{"compound": "cobalt (Co)", "space_group": "Fm3̄m, No. 225", "system": "defect pair of manganese and off-center fluorine, each replacing one cobalt atom,, cell with 108 lattice sites, actual separation 3.76 Å, nominal site separation 4.30 Å, 2 bridging host atoms, F 4-fold coordinated to Co", "method": "DFT (r2SCAN)", "minimum F-Co distance [angstrom]": 2.09, "distance of the fluorine atom from its nominal lattice position [angstrom]": 0.69}
{"compound": "CpAl(N(CH₃)₂)2 on Al/Ru-terminated RuAl(110)", "method": "rev-vdW-DF2", "remark": "this method missed its lab check; an adsorbate's ring lies on the surface, and has nearly left its metal", "formation energy E_f with respect to Al(N(CH₃)₂)2Cp(g) [eV]": -4.14, "formation energy referenced to solid Al and gas-phase CH₄, NH₃ and H₂ [eV]": 5.09}